Computed values

| Crystal | Space group | System | Functional | Result |
|---|---|---|---|---|
| ordered Mg0.5Hg0.5SiAs2 | I-4, no. 82 | electron carriers | r2SCAN + SOC | highest power factor over relaxation time (with a coefficient of at least 100 microvolt per K, 300 K) 3.2 ×10¹⁰ W/(m K² s); highest power factor over relaxation time (with a coefficient of at least 100 microvolt per K, 600 K) 14 ×10¹⁰ W/(m K² s); highest power factor over relaxation time (with a coefficient of at least 100 microvolt per K, 900 K) 32 ×10¹⁰ W/(m K² s) |
| Ba2OI2 | Ibam | electrons | r2SCAN + SOC | highest power factor over relaxation time (300 K) 3.2 ×10¹⁰ W/(m K² s); highest power factor over relaxation time (600 K) 8.8 ×10¹⁰ W/(m K² s); highest power factor over relaxation time (900 K) 16 ×10¹⁰ W/(m K² s) |
| CuIrSiS4 | Imma | electrons | HSE06 + SOC | highest power factor over relaxation time (300 K) 8.1 ×10¹⁰ W/(m K² s); highest power factor over relaxation time (600 K) 28 ×10¹⁰ W/(m K² s); highest power factor over relaxation time (900 K) 50 ×10¹⁰ W/(m K² s) |
| BiMgTeO6 | P-31c, no. 163 | hole transport | HSE06 + SOC | highest power factor over relaxation time (300 K) 8.7 ×10¹⁰ W/(m K² s); highest power factor over relaxation time (600 K) 5.5 ×10¹⁰ W/(m K² s); highest power factor over relaxation time (900 K) 2.7 ×10¹⁰ W/(m K² s) |